DFT results

[rev-vdW-DF2] Nb(110) with adsorbed HF and no other surface species or termination layer, associative (non-dissociative) adsorption at 0.81 nm⁻² (remark: at best metastable, as a reacted form is lower in r2SCAN+rVV10): shortest bond length between an F atom of the adsorbate and an Nb atom of the surface = 2.43 angstrom